Calculated properties

Calculations on neutral arsenic on the phosphorus site (AsP) in Ba₃Sr₃As₄P₂ [No. 189] (36 atoms per supercell, pure elements as reference) with r2SCAN yield a ΔEf of -0.12 eV.

Calculations on a neutral native antimony interstitial (Sbᵢ) in tantalum iridium aluminum antimonide Ta₂Ir₂AlSb [No. 43] (24 atoms per supercell, pure elements as reference) with PBEsol yield a ΔEf of 3.08 eV.